Computed values

Task: estimate the DFT-r2SCAN result for a Zn atom (with a share of the trapped electrons; neighbours O at 2.02, 2.05 and 2.08 Å; nearest metal Ga at 2.50 Å; 1.48 Å from the defect) at an O vacancy (charge 0; the missing O was bonded to 1 Ga and 2 Zn; nearest metals Ga at 1.5 Å, Zn at 1.5 Å, Zn at 2.2 Å, Ga at 3.2 Å and Ga at 3.6 Å) in amorphous form of InGaZnO4 (remark: such values missed their lab check; a learned potential made the glass).
Answer: quadrupole coupling C_Q of ⁶⁷Zn 26.2 MHz and field-gradient asymmetry η 0.39